B at the Σ9 (221)[1-10] symmetric tilt grain boundary in fcc Rh, interstitial, 2.31 solute atoms per nm²; PBEsol + Landauer transport (remark: the same calculation in r2SCAN missed its lab check on pure metals' clean boundaries; may not be converged); RA_doped − RA_clean 0.033 fΩ m²; resistance-area product 0.441 fΩ m²; mean electron reflection probability 49.7 %; G/A (Landauer) 1.128 ×10¹⁵ S/m²
(101) face of alpha-cristobalite SiO2 carrying 4.9 hydroxyls per square nanometre as single silanols, F atom (bonded to Al; accepting 2 H bonds from O) of intact adsorbed AlMe2F, coverage = 0.61/nm2; PBEsol ΔSCF on r2SCAN+rVV10 geometries (remark: not checked against measurements); core-level F 1s binding-energy shift (relative to F bonded to Al in gaseous AlMe2F) -0.21 eV
amorphous In-Ga-Zn oxide (In:Ga:Zn = 5:1:3), O atom (neighbours Zn at 1.92 Å (which has 5 O), Zn at 2.04 Å (4 O), In at 2.17 Å (5 O), In at 2.18 Å (6 O); 2.52 Å from the defect) at interstitial H (charge -1; as H on metal; nearest metals In at 1.9 Å, In at 2.1 Å, Ga at 2.2 Å, Zn at 3.0 Å and Zn at 3.1 Å); LAK on r2SCAN geometries (remark: such values missed their lab check; a learned potential made the glass; usually not the lowest form at this charge; the sign means little, as η is near 1); C_Q(¹⁷O) -0.74 MHz; quadrupole asymmetry parameter η 0.97
initially bare Al(111), after adsorbing 14.5 Br per nm², reaction HBr(g) → Br(surface) + 1/2 H2(g), 0.83 nm² cell; r2SCAN+rVV10 (remark: this method missed its lab check; a rebuilt layer, which a real surface needn't reach); average ΔE of reaction over the coverage range from zero to the present coverage -1.30 eV
B-doped m-Hf0.5Zr0.5O2 (P21/c), 12.5 cat% B, with 3.12% compensating O vacancies, no applied stress, one SQS realization with cell contents Hf14Zr14B4O62; r2SCAN+rVV10; effective coordination number (ECN) of B 3.0; mean bond length around B 1.383 Å; effective coordination number (ECN) of Hf 6.5; mean bond length around Hf 2.114 Å; effective coordination number (ECN) of Zr 6.6; mean bond length around Zr 2.133 Å
bare ruthenium(0001), reaction Ta(NMe2)5 → C10H29N5Ta* + H* (by C-H scission; Ta(NMe2)5 = pentakis(dimethylamido)tantalum) at a full inhibitor layer of acetic acid (bound by AcOH → C2H3O2* + ½ H2; 7.6 per nm²), less one molecule per cell,, in-plane cell area 1.57 nm², pressure of the gas 10 Pa; transition-state theory on optB88-vdW//r2SCAN+rVV10 (remark: not checked against measurements; a product has no bond to the surface, and might desorb; with estimated vibrations); common logarithm of the rate coefficient for the reverse process (per second) at 250 °C 1.5
β-Si3N4(0001) with 6.0 NH2/nm² and 6.0 NH/nm², band of the umbrella of CH3 bonded to N (3 modes per cell) at the reacting site after the step N-H* + Hf(NEtMe)4 → N-Hf(NEtMe)3* + HNEtMe, simulation cell of 1.5 nm²; rev-vdW-DF2 (remark: not checked against measurements; the product may have lower forms); infrared intensity per cell for polarization perpendicular to the surface 0.5 km/mol
H_O (one H on an O site) in amorphous In-Ga-Zn oxide with In:Ga:Zn = 3:1:1; DFT-HSE06 (remark: a learned potential made the glass; not checked against measurements; the RPA puts such levels lower in energy; leaves out sites that trap nothing; some of its traps are shallow in r2SCAN, and may ionise in a larger cell); transition energy E(+1/-1), standard deviation over sites 0.34 eV; site-to-site standard deviation of the +1/-1 thermodynamic transition level, allowing any energy-lowering hop in each charge state 0.30 eV
rhombohedral GaInO4Zn [R3m], Nb dopant on an In site (Nb_In), ordered approximant, 1e20 defects/cc, each with charge +2, excl. free-carrier scattering, directional avg.; r2SCAN + T-matrix and Boltzmann transport (remark: this method missed its lab check on dopants that give free carriers; the defect's scattering is probably a little low; the change in the bonds probably reaches beyond the atoms calculated; the real, disordered material conducts heat much less well); phonon heat conductivity at a temperature of 200 K 32.8 W/(m K); phonon heat conductivity at a temperature of 400 K 14.8 W/(m K); phonon heat conductivity at a temperature of 600 K 9.75 W/(m K)
gaseous Cu(acac)2, acac: acetylacetonato; PBE0-D3(BJ); interatomic distance between the central copper atom and the oxygen atom of the ligand 1.911 Å; q_IAO of the central Cu 1.28 e; central-atom Cu charge from Bader charge analysis 1.25 e
the reaction NiCp2* → Ni(Cp)* + (Cp)* on Ni/Si-terminated NiSi(111) precovered with 1.9 (Cp) per nm², 1.54 nm² cell; rev-vdW-DF2 (remark: this method missed its lab check on clean surfaces' barriers; any barrier to entering the layer is left out; DFT didn't follow the whole path); transition-state energy referenced to the vapour-phase reactant -0.15 eV
(111) face of bare copper, ordered monolayer of the carboxylic acid C7H5F9O2 (R-COOH → RCOO* + ½ H2, R = 1H,1H,2H,2H-perfluorohexyl); rev-vdW-DF2 (remark: this kind of calculation missed its lab check); optimal packing density among 2.6, 3.04 and 3.64 (lowest energy per molecule) 3.04 molecules/nm²
amorphous phase of In-Ga-Zn-O with 2:2:1 cation stoichiometry, O atom (bonded to 3 In and 1 Ga; 3.02 Å from the defect) at interstitial H (charge +1; as a hydroxyl; nearest metals In at 2.6 Å, Ga at 2.6 Å, In at 2.7 Å, Ga at 2.7 Å and Ga at 3.0 Å); DFT-r2SCAN (remark: not checked against measurements; a learned potential made the glass; without the cell's charged background, about 0.2 eV higher per unit of positive charge; with the core hole its sign may differ); O 1s binding energy shift in the initial-state approximation, relative to the O mean in the pristine film 0.93 eV; initial-state contribution to the O 1s binding energy shift, referenced to the same atom with no defect present 0.14 eV
Sb adatom on free-standing monolayer 2H-MoSe2; DFT-HSE06 (remark: the defect holds the carrier little better than the perfect sheet does; such values missed their lab check); acceptor level (1−/0) above Ev 2.12 eV; acceptor level (1−/0) below Ec -0.15 eV; position of the 0/-1 defect transition level relative to E_vac -3.60 eV
H/Si(110), reaction H* + H* → H2(g) (recombinative desorption) at two bonded surface atoms (Ge-H and Ge-H), surface supercell of 1.25 nm²; transition-state theory on RPBE//r2SCAN+rVV10 (remark: r2SCAN+rVV10 missed its lab check on barriers; a higher saddle may lie on the way; other bonds change too; the surface rearranged as it relaxed); log10 k (k in s⁻¹) at 400 °C -2.8; log10 k (k in s⁻¹) at 600 °C 1.0; log10 k (k in s⁻¹) at 800 °C 3.4; log10 k (k in s⁻¹) at 1000 °C 5.1
an adlayer of Cp on Mo(321), 1.67 nm² cell; rev-vdW-DF2 (remark: not checked against measurements); average formation energy per adsorbate with respect to CH4 and H2 gases, 0.6 adsorbates/nm² 3.09 eV; average formation energy per adsorbate with respect to CH4 and H2 gases, 1.2 adsorbates/nm² 3.27 eV; average formation energy per adsorbate with respect to CH4 and H2 gases, 1.8 adsorbates/nm² 3.33 eV; average formation energy per adsorbate with respect to CH4 and H2 gases, 2.4 adsorbates/nm² 3.39 eV; average formation energy per adsorbate with respect to CH4 and H2 gases, 3.0 adsorbates/nm² 3.56 eV; average formation energy per adsorbate with respect to CH4 and H2 gases, 3.6 adsorbates/nm² 3.85 eV
(10-10)-cut slab of B4 (wurtzite, P63mc) ZnO with 6 cationic layers and vacuum on both sides, 2×1 supercell, 5 H2O adsorbed on each surface per 34 Å² cell; one-shot HSE06 on r2SCAN+rVV10 orbitals and geometries (remark: the same calculation in r2SCAN+rVV10 missed its lab check); surface energy σ (mean of both faces, relative to the crystal and free H2O at 0 K) -0.92 J m⁻²; [E(slab + n H2O) − E(bare slab) − n E(H2O)]/n -0.809 eV
SiO2 on Si3N4, Si atom (bonded to 1 H at 1.46 Å and 3 N at 1.72 to 1.75 Å; 6.8 Å into the amorphous Si3N4 from the interface) in a stack; PBEsol ΔSCF on HSE06 geometries (remark: atoms' shifts narrowly missed their lab check; one small model of the interface; the frozen core made Si's shifts 12% too large in test molecules); Si 2p core-level shift with respect to the mean binding energy in the a-Si3N4 interior -0.52 eV; initial-state ΔBE(Si 2p) vs. mean line in the a-Si3N4 interior -0.55 eV; electronic relaxation contribution to the Si 2p BE shift from the average over interior silicon atoms of the amorphous Si3N4 0.03 eV
(100)-oriented 180° domain boundary in polar orthorhombic HfO2, space group Pca2_1, with the tetragonal pattern reversed and the polar layers in register, strained across the polar axis by 0% along a and -1.5% along b; DFT-r2SCAN (remark: not checked against measurements); domain wall energy 254 mJ/m²; barrier for the whole wall to move one step with oxygen crossing the cation plane 33.6 mJ/m²; polarization jump across the wall, with O passing through the cation plane 137.4 μC/cm2
Rh interstitial in a-Ti42Si8N50, relaxed from the largest voids, site-averaged; RPBE on r2SCAN geometries (remark: the same calculation in r2SCAN missed its lab check; a learned potential made the glass; single hops understate the barrier to diffusion); smallest single-jump activation barrier 0.87 eV; solution energy at the transition state of the lowest-barrier hop (bulk Rh reference) 1.35 eV
diamond cubic Si [Fd-3m], S on Si's site next to interstitial C, charge +1, spin 1/2, about Cs symmetry, nucleus: Si with 1 S at 2.26 Å and 3 Si at 2.32 to 2.38 Å, 3.25 Å from the atom with the most spin, mean of 2 alike; r2SCAN on HSE06 geometries (remark: the isotropic part lacks core polarization); ²⁹Si Fermi contact term -26.8 MHz; ²⁹Si anisotropic HFCC A_aniso (A∥ = A_iso + 2A_aniso) -4.50 MHz
CH3CH2CH3(ads) on Ni(111); detailed balance with unit sticking on r2SCAN+rVV10//rev-vdW-DF2 (remark: the same calculation in rev-vdW-DF2 missed its lab check on binding energies); log10 k_des (s⁻¹) at 200 °C 10.7; log10 k_des (s⁻¹) at 300 °C 11.4; log10 k_des (s⁻¹) at 400 °C 11.8
amorphous In-Ga-Zn oxide (In:Ga:Zn = 2:1:1), Ga atom (bonded to 5 O; 3.01 Å from the defect) at interstitial H (charge -1; as H on metal; nearest metals Ga at 1.8 Å, In at 2.1 Å, Zn at 2.6 Å, Zn at 2.7 Å and In at 3.0 Å); DFT-r2SCAN (remark: such values missed their lab check; a learned potential made the glass; usually not the lowest form at this charge); ⁷¹Ga C_Q 15.1 MHz; quadrupole asymmetry parameter η 0.39
the transition state of the gas-phase reaction Hf(CH3)2Cp2 + cyclo[CH2SiH2CH2SiH2] → Hf(CH2SiH2CH2SiH2(cyclo[CHCHCHCHCH]))(CH3)2Cp, singlet path; second reactant: a molecular model of a carbosilane ring of two Si; surface modeled: a low-k organosilicate; ωB97X-D3(BJ) (remark: another of the model's groups binds in the highest saddle, which may lie too low); length of the breaking Hf–C bond 2.60 Å; Mayer bond order of the breaking Hf–C bond 0.66; length of the breaking Si–C bond 2.02 Å; Mayer bond order of the breaking Si–C bond 0.74; interatomic distance R(Hf-C) of the incipient bond 2.48 Å; forming-bond Hf-C Mayer BO 0.48
the gas-phase dissociation HfHF → HfH + F; r2SCAN-D4//ωB97X-D3(BJ) (remark: not checked against measurements); bond dissociation energy at 0 K 6.91 eV
gaseous SnCl2(NCMe), name: (acetonitrile)dichlorotin; ωB97M-V without VV10//ωB97X-D3(BJ); μ 2.71 D
gaseous RuH2(CO), name: carbonyldihydridoruthenium; r2SCAN-D4//ωB97X-D3(BJ) (remark: not checked against measurements; a ground state's spin is unsure); adiabatic ionization potential with rearrangement of the cation 8.33 eV
the (11-25)[1-100] symmetric tilt grain boundary in hcp Hf; r2SCAN + Landauer transport (remark: this method missed its lab check; a lower structure may exist; may depend on the cell's size); resistance-area product 2.96 fΩ m²; mean electron reflection probability 62.5 %; G/A (Landauer) 0.2116 ×10¹⁵ S/m²
amorphous Ta2O5 with 4.7 OH per nm², carrying the product of O-H* + Ru(dmbd)(CO)3 → O-Ru(CO)3(dmbd·H)*, reaction Ru(CO)3(dmbd·H)* + H2 → RuH(CO)3* + dmbd·H2, in-plane cell area 1.27 nm², pressure of the gas 10 Pa; transition-state theory on rev-vdW-DF2//r2SCAN+rVV10 (remark: not checked against measurements; one patch of a glass that a learned potential made; the precursor's own reaction is doubtful; the slab has a lower form); Ea for desorption of the gaseous product (Arrhenius, 250 °C) 0.67 eV; log10 of the desorption rate constant of the gaseous product in s⁻¹ at 250 °C 11.7
the gas-phase reaction LaCp3(py) → LaCp3 + pyridine, py: pyridine; PBE0-D3(BJ); interatomic distance from lanthanum to the nitrogen atom of the leaving ligand in the reactant 2.735 Å; overall Wiberg-Mayer bond order between the leaving ligand and the rest of the complex 0.31; reciprocal of the compliance constant of the bond that breaks 52 N/m; Bader charge of the leaving ligand in the reactant 0.04 e; non-ZPE-corrected dissociation energy to fragments in their unrelaxed geometries 93 kJ mol⁻¹
unpassivated, adsorbate-free Si(001) surface, 2×1, reaction AsH3(g) → AsH2* + H* (dissociative adsorption; AsH2 goes to the Si atom and H to the Sb atom) at the two atoms of one dimer (bare Si and bare Sb), surface supercell of 2.36 nm²; HSE06-D3(BJ)//r2SCAN+rVV10 (remark: not checked against measurements; its electronic state is in doubt); E_rxn (product vs. separated reactants) -0.89 eV; reaction energy at the most stable site found, from separated reactants to product -1.12 eV
HfCp(NMe2)3 adsorbed on bare NiAl(110), intact molecule, surface coverage 1.08 nm^-2; vdW-DF2; shortest interfacial N-Al bond, adsorbate N to substrate Al 2.18 Å